{"formula": "BaMg12", "sg": "I4/mmm", "xc": "r2SCAN+rVV10", "shear modulus [GPa]": 25, "Young's modulus [GPa]": 61}
{"formula": "BaNi3Si2", "sg": "P63/mmc", "xc": "DFT (PBEsol)", "shear modulus [GPa]": 39, "Young's modulus [GPa]": 105}
{"formula": "Ti3Co2Ga3", "sg": "P-62m", "xc": "r2SCAN meta-GGA", "shear modulus [GPa]": 84, "Young's modulus [GPa]": 212}
{"formula": "Li3FeCr2O6", "sg": "C2/m", "xc": "r2SCAN+U", "shear modulus [GPa]": 83, "Young's modulus [GPa]": 208}
{"formula": "Lu8NiGe3O20", "sg": "P1", "xc": "r2SCAN meta-GGA", "shear modulus [GPa]": 53, "Young's modulus [GPa]": 130}
{"formula": "Hf3SiO8", "sg": "P-43m", "xc": "r2SCAN+rVV10", "shear modulus [GPa]": 103, "Young's modulus [GPa]": 272}
{"formula": "SrZnSnSe4", "sg": "Ama2", "xc": "r2SCAN meta-GGA", "shear modulus [GPa]": 19, "Young's modulus [GPa]": 47}
{"formula": "Lu11Y12PdO24(O2)12", "sg": "Cm", "xc": "r2SCAN meta-GGA", "shear modulus [GPa]": 68, "Young's modulus [GPa]": 180}
{"formula": "Rb2MgZnF6", "sg": "P4/mmm", "xc": "r2SCAN meta-GGA", "shear modulus [GPa]": 45, "Young's modulus [GPa]": 113}
{"formula": "strontium digallide", "sg": "P6/mmm", "xc": "r2SCAN+rVV10", "shear modulus [GPa]": 38, "Young's modulus [GPa]": 91}
{"formula": "B19 MoRh", "xc": "r2SCAN meta-GGA", "shear modulus [GPa]": 138, "Young's modulus [GPa]": 357}
{"formula": "TiNb5C4", "sg": "C2/m", "xc": "r2SCAN meta-GGA", "shear modulus [GPa]": 115, "Young's modulus [GPa]": 296}
{"formula": "Ti16Fe15As", "sg": "Fm-3m", "xc": "r2SCAN meta-GGA", "shear modulus [GPa]": 63, "Young's modulus [GPa]": 153}
{"formula": "BaAu2Ga2", "sg": "Pnma", "xc": "r2SCAN meta-GGA", "shear modulus [GPa]": 18, "Young's modulus [GPa]": 49}
{"formula": "Sm8Pd7TlSb16", "sg": "I-4m2", "xc": "DFT (PBEsol)", "shear modulus [GPa]": 34, "Young's modulus [GPa]": 88}
{"formula": "Ag8Zn4Sc3NbF28", "sg": "P1", "xc": "r2SCAN meta-GGA", "shear modulus [GPa]": 17, "Young's modulus [GPa]": 45}
{"formula": "W3NiB3", "sg": "Cmcm", "xc": "r2SCAN meta-GGA", "shear modulus [GPa]": 214, "Young's modulus [GPa]": 535}
{"formula": "Y24Cu7VO48", "sg": "P1", "xc": "r2SCAN+U", "shear modulus [GPa]": 68, "Young's modulus [GPa]": 177}
{"formula": "Ti4NbIn3", "sg": "P4/mmm", "xc": "r2SCAN meta-GGA", "shear modulus [GPa]": 57, "Young's modulus [GPa]": 148}
{"formula": "AgPdF4", "sg": "C2/m", "xc": "r2SCAN meta-GGA", "shear modulus [GPa]": 12, "Young's modulus [GPa]": 33}
{"formula": "SrAlGeH", "sg": "P3m1", "xc": "r2SCAN+rVV10", "shear modulus [GPa]": 45, "Young's modulus [GPa]": 106}
{"formula": "Sr4BiRuV6O22", "sg": "P1", "xc": "r2SCAN meta-GGA", "shear modulus [GPa]": 36, "Young's modulus [GPa]": 95}
{"formula": "CaPd2Ag", "sg": "I4/mmm", "xc": "r2SCAN meta-GGA", "shear modulus [GPa]": 34, "Young's modulus [GPa]": 91}
{"formula": "Cu2CdSiTe3Se", "sg": "Cm", "xc": "r2SCAN+rVV10", "shear modulus [GPa]": 24, "Young's modulus [GPa]": 63}